Ag2SiO3 in P212121, +0.75% biaxial strain in the (001) plane / r2SCAN / directionally averaged hole effective mass (harmonic mean): 2.041 m0 / strain energy: 0.256 meV per atom / ⟨σ_∥⟩ (tension positive): 0.481 GPa
Al4PbBaSe4Te4 in C222 / r2SCAN / directionally averaged hole effective mass (harmonic mean): 0.523 m0 / median optical transition energy: 5.014 eV